TaVN2 in P-6m2, (11-20) surface, 4.3 Å film by PBEsol (remark: doubtful: it includes the strain energy of another functional's geometry) => surface energy 3.47 J/m^2
trigonal GaAlN2(11-20) surface in P3m1, 4.7 Å thick film by LDA (remark: doubtful: it includes the strain energy of another functional's geometry) => surface energy 2.36 J/m^2